Simulation summary

Q: What does rVV10 give for substitutional Sb on the Si site (Sb_Si) in SiO2 in P6322, no. 182 (Sb doping level: 25%)?
A: The net spin moment of the cell is 0.982 μB and the largest spin moment on one atom is 0.226 μB.

Task: estimate the DFT (PBEsol) result for Ti substituting for Al (next to 3 C and 2 O) in Al2CO in P-6m2 (1 in 16).
Answer: net spin moment of the cell 0.926 μB and largest spin moment on one atom 0.515 μB

Q: What does DFT (PBEsol) give for substitutional Al on the Si site (Al_Si) (site 1 of 5) in GeSi5N8 in Pm, no. 6 (Al doping level: 20%) (remark: doubtful)?
A: The net spin moment of the cell is 0.305 μB and the largest spin moment on one atom is 0.148 μB.

Task: estimate the DFT-LDA result for a neutral Mo monovacancy (V_Mo) (site 2 of 3) in WMo3S8 in Pmm2, no. 25 (supercell size: 24 atoms) (remark: doubtful).
Answer: net spin moment of the cell 0.456 μB and largest spin moment on one atom 0.143 μB

Q: What does DFT (PBEsol) give for substitutional Sn on the Bi site (Sn_Bi) (site 2 of 2) in ScBi2FeO6 in R3, no. 146 (1 of 6 replaced)?
A: The net spin moment of the cell is 14 μB and the largest spin moment on one atom is 3.882 μB.

Q: What does PW91 give for O substituting for F in rutile MgF2 in P42/mnm (under -2.4% of biaxial strain in the (001) plane, 25% O)?
A: The net spin moment of the cell is 1 μB and the largest spin moment on one atom is 0.772 μB.

Q: What does DFT (PBE) give for neutral H at an interstitial site (H_i) in NaCo5O3F5 in Cm, no. 8 (supercell size: 28 atoms) (remark: not the ground state)?
A: The net spin moment of the cell is 29 μB and the largest spin moment on one atom is 2.447 μB.

Task: estimate the DFT (PBEsol) result for a neutral Cl monovacancy (V_Cl) (4-fold site) in cotunnite (PbCl2) (supercell size: 24 atoms).
Answer: net spin moment of the cell 1 μB and largest spin moment on one atom 0.120 μB

Q: What does DFT-LDA give for a neutral Ca monovacancy (V_Ca) in Ca2NBr in R-3m, no. 166 (biaxial ε∥ = +2.25%, (0001) plane in the ordered lattice's basis, cell size 28 atoms)?
A: The net spin moment of the cell is 2 μB and the largest spin moment on one atom is 0.552 μB.

Task: estimate the AM05 result for substitutional Ta on the Zr site (Ta_Zr) in ZrO2 in P42/nmc, no. 137 (1 of 8 replaced).
Answer: net spin moment of the cell 0.916 μB and largest spin moment on one atom 0.565 μB

Q: What does DFT-LDA give for a neutral Br antisite on the P site (Br_P) in TiPBr in P3m1, no. 156 (supercell size: 27 atoms) (remark: doubtful)?
A: The net spin moment of the cell is 0.441 μB and the largest spin moment on one atom is 0.088 μB.

Q: What does DFT (PBE) give for substitutional N on the O site (N_O) (site 1 of 4) in MgZn3O4 in P3m1, no. 156 (1 of 16 replaced) (remark: doubtful: the moment doesn't fit the electron count, so bands are partly filled on this k-mesh)?
A: The net spin moment of the cell is 0.750 μB and the largest spin moment on one atom is 0.265 μB.

Task: estimate the PBE+D3(BJ) result for a neutral Mo vacancy (next to 6 Se) in WMoS2Se2 in P3m1 (36-atom cell) (remark: doubtful).
Answer: net spin moment of the cell 0.220 μB and largest spin moment on one atom 0.024 μB

Q: What does r2SCAN meta-GGA give for substitutional Nb on the Ti site (Nb_Ti) in ZrTiO4 in C2/m, no. 12 (1 of 6 replaced)?
A: The net spin moment of the cell is 1 μB and the largest spin moment on one atom is 0.242 μB.

Q: What does r2SCAN+D3(BJ) give for substitutional Cd on the In site (Cd_In) in InGa2AlAs4 in P-4m2, no. 115 (1 of 4 replaced) (remark: doubtful)?
A: The net spin moment of the cell is 0.265 μB and the largest spin moment on one atom is 0.029 μB.

Q: What does DFT (PBEsol) give for substitutional N on the O site (N_O) (site 3 of 4) in Y2TaNbO8 in P2, no. 3 (N doping level: 12.5%)?
A: The net spin moment of the cell is 1 μB and the largest spin moment on one atom is 0.416 μB.

Q: What does WC give for a neutral Cl monovacancy (V_Cl) in Na3Cl2Br in I4/mmm, no. 139 (supercell size: 30 atoms)?
A: The net spin moment of the cell is 1 μB and the largest spin moment on one atom is 0.018 μB.

Q: What does DFT-LDA give for the neutral P self-interstitial (P_i) in In6AlPAs6 in P1, no. 1 (supercell size: 28 atoms) (remark: doubtful: the moment doesn't fit the electron count, so bands are partly filled on this k-mesh)?
A: The net spin moment of the cell is 0.878 μB and the largest spin moment on one atom is 0.513 μB.

Task: estimate the DFT-LDA result for Ge substituting for N (site 1 of 4) in YGa3N4 in P3m1 (6.25% Ge).
Answer: net spin moment of the cell 1.001 μB and largest spin moment on one atom 0.462 μB

Q: What does revPBE give for a neutral Bi vacancy (site 1 of 2) in MgBi2TiO6 in R3 (30-atom cell) (remark: doubtful: the moment doesn't fit the electron count, so bands are partly filled on this k-mesh)?
A: The net spin moment of the cell is 0.812 μB and the largest spin moment on one atom is 0.134 μB.

Task: estimate the DFT (PBE) result for the neutral P self-interstitial (P_i) in B2PSb in P3m1, no. 156 (supercell size: 36 atoms) (remark: doubtful: the moment doesn't fit the electron count, so bands are partly filled on this k-mesh).
Answer: net spin moment of the cell 0.852 μB and largest spin moment on one atom 0.180 μB

Task: estimate the MS2 result for substitutional K on the Ba site (K_Ba) in Ba2H3NO6 in P-62m, no. 189 (1 of 4 replaced).
Answer: net spin moment of the cell 1 μB and largest spin moment on one atom 0.132 μB

Task: estimate the DFT (PBE) result for a neutral Zn vacancy in Zn4Te3S in P-43m (32-atom cell) (remark: doubtful: the moment doesn't fit the electron count, so bands are partly filled on this k-mesh).
Answer: net spin moment of the cell 0.889 μB and largest spin moment on one atom 0.177 μB

Q: What does DFT (PBEsol) give for substitutional Y on the Zr site (Y_Zr) in HfZrO4 in Pban, no. 50 (1 of 4 replaced)?
A: The net spin moment of the cell is 0.972 μB and the largest spin moment on one atom is 0.082 μB.